DFT results

We ran DD-PBE0 on HSE06 geometries on the complex formed by an O vacancy and Sr incorporated on the Hf sublattice (VO–SrHf) in ordered Hf₀.₅Zr₀.₅O₂ (Pc) (polar orthorhombic phase, Hf and Zr in alternate (001) planes, charge +1, spin 1/2, on the O site with 2 Hf and 1 Zr at a mean 2.11 Å, about C1 symmetry, nucleus: Hf with 8 O at 2.05 to 2.83 Å, 2.83 Å from the atom with the most spin) (remark: this charge is never the stable one; the isotropic part lacks core polarization) and found that its isotropic ¹⁷⁷Hf hyperfine coupling a is -8.63 MHz and its axial ¹⁷⁷Hf hyperfine coupling b (A∥ = a + 2b) is -0.39 MHz. When K migration by the vacancy mechanism in RuSi (Pm-3m) (on Si's site, paired with a vacancy of Si) is calculated with DFT-r2SCAN, the Bader charge of K (at the transition state) is 0.49 e, the magnetic moment of K (at the transition state) is 0 μB, the relaxation volume (at the transition state) is 11.5 Å³, the shortest K-Ru distance (at the transition state) is 2.65 Å and the shortest K-Si distance (at the transition state) is 2.93 Å.